First-principles data

SrTiSi2O7 (No. 63) (+0.75% strain applied along the [001] axis) was studied in DFT-HSE06, where its calculated band gap equals 5.81 eV.
Cd4SSeTe2 (No. 166) (P = 1.5 GPa) was studied in DFT (LDA), where its volume equals 22.9 Å³/atom.
Within PET-OMat-S (machine-learned potential), ordered ZnS0.4Te0.6 (No. 160) is found to have a formation energy of -0.54 eV/atom.
In2Ga2PSb3 (No. 8) was studied in DFT (LDA), where its volume equals 28.4 Å³/atom.
HfZr2GeO8 (No. 12) was studied in PET-OMAD-S (machine-learned potential), where its volume equals 11.8 Å³/atom.
Within DFT-r2SCAN, LiFeSn2O6 (No. 146) (remark: not the ground state) is found to have a net magnetic moment of 0.50 μB/atom.
NaAgAl2S4 (No. 82) was studied in r2SCAN+rVV10, where its mean electron effective mass equals 0.27 m_e.
Within DFT-PBEsol, BaSrSe2O8 (No. 164) is found to have a shear modulus (Hill average) of 15.72 GPa, a Young's modulus (Hill average) of 42.49 GPa, an elastic constant C11 of 73.07 GPa, an elastic constant C12 of 40.07 GPa, an elastic constant C13 of 32.71 GPa and an elastic constant C33 of 71.11 GPa.